Simulation summary

compound & symmetry & functional & remark & period of the spin spiral [Å] & angle from collinear of the spiral's nearest spins that turn [°] & twist of the spin spiral [° per nm] \\
\hline
orthorhombic ZnCo$_{2}$MnO$_{4}$ & Pmn2$_{1}$, No. 31 & r2SCAN+U+rVV10 & with a gain too small to trust & 34 & 76 & 106 \\